First-principles data

Task: estimate the PET-OMat-S+D3(BJ) (machine-learned potential) result for rhombohedral GaInS2 [R3m] (-0.5% uniaxial strain along [0001]).
Answer: frequency of the lowest Γ-point optical mode (negative values denote imaginary frequencies) 21.30 cm^-1

Task: estimate the SevenNet-0 (machine-learned potential) result for tetragonal InCu2O4 [I41/a].
Answer: frequency of the lowest Γ-point optical mode (negative values denote imaginary frequencies) 106.4 cm^-1

Task: estimate the DFT (r2SCAN) result for tetragonal ZnRh5 [P4/mmm] (+1.6% biaxial strain in the (001) plane).
Answer: frequency of the lowest Γ-point optical mode (negative values denote imaginary frequencies) 91.54 cm^-1

Task: estimate the HISS result for orthorhombic dicalcium stannate [Pbam].
Answer: frequency of the lowest Γ-point optical mode (negative values denote imaginary frequencies) 110.2 cm^-1

Task: estimate the PET-OMAD-S (machine-learned potential) result for tetragonal TaHfSi [P4/nmm].
Answer: frequency of the lowest Γ-point optical mode (negative values denote imaginary frequencies) 99.85 cm^-1

Task: estimate the DFT (r2SCAN) result for monoclinic magnesium fluorotitanate [C2/m].
Answer: frequency of the lowest Γ-point optical mode (negative values denote imaginary frequencies) -34.20 cm^-1, average high-frequency dielectric constant 2.138 and long-wavelength index of refraction (isotropic average) 1.462

Q: What does hybrid DFT (HSE06) give for ZrAl3-type InPd3 (+1% uniaxial strain along [001])?
A: The frequency of the lowest Γ-point optical mode (negative values denote imaginary frequencies) is 99.40 cm^-1.

Q: What does DFT (r2SCAN) give for tetragonal Al3OsMn2 [P4/mmm] (remark: doubtful)?
A: The frequency of the lowest Γ-point optical mode (negative values denote imaginary frequencies) is 127.8 cm^-1.

Task: estimate the DFT (LDA) result for ZrTi3S8 [R-3m] (at 1.5 GPa) (remark: doubtful).
Answer: frequency of the lowest Γ-point optical mode (negative values denote imaginary frequencies) 63.68 cm^-1

Task: estimate the DFT (r2SCAN) result for tetragonal lead metatantalate [P4/mmm] (+2.25% uniaxial strain along [001]) (remark: doubtful: two programs disagree under PBEsol).
Answer: frequency of the lowest Γ-point optical mode (negative values denote imaginary frequencies) -100.7 cm^-1

Task: estimate the DFT (r2SCAN) result for rhombohedral BeK2Rb2AsP [R3m] (-1% uniaxial strain along [11-20]).
Answer: frequency of the lowest Γ-point optical mode (negative values denote imaginary frequencies) 37.67 cm^-1, average high-frequency dielectric constant 4.116 and long-wavelength index of refraction (isotropic average) 2.029

Task: estimate the DFT (r2SCAN) result for L12 Mn3Pt [Pm-3m] (-1.2% uniaxial strain along [110]).
Answer: frequency of the lowest Γ-point optical mode (negative values denote imaginary frequencies) 131.0 cm^-1

Q: What does DFT-PBEsol give for Na2MgSnBr6 [R3]?
A: The frequency of the lowest Γ-point optical mode (negative values denote imaginary frequencies) is 48.21 cm^-1, the average high-frequency dielectric constant is 3.984, the long-wavelength index of refraction (isotropic average) is 1.996 and the extraordinary minus ordinary refractive index is 0.016.

Q: What does MACE-MPA-0+D3(BJ) (machine-learned potential) give for bcc sulfur(VI) fluoride [Im-3m] (at 4 GPa)?
A: The frequency of the lowest Γ-point optical mode (negative values denote imaginary frequencies) is -56.32 cm^-1.

Task: estimate the DFT (r2SCAN) result for rhombohedral BiLa6O12 [R-3].
Answer: frequency of the lowest Γ-point optical mode (negative values denote imaginary frequencies) 91.58 cm^-1

Task: estimate the DFT-PBEsol result for WRuIr2 [Amm2].
Answer: frequency of the lowest Γ-point optical mode (negative values denote imaginary frequencies) 109.5 cm^-1, e-ph coupling constant 0.261 and electron mean free path at 300 K 13.29 nm